DFT results

Task: estimate the RPBE//rev-vdW-DF2 result for H₂O adsorbed on Ru(0001) precovered with 1.3 hfac per nm² (1.59 nm² cell, hfac: hexafluoroacetylacetonate) (remark: the same calculation in rev-vdW-DF2 missed its lab check on clean surfaces; the clean surface's cell may differ in width).
Answer: change in adsorption energy from the clean surface (positive if weaker) -0.39 eV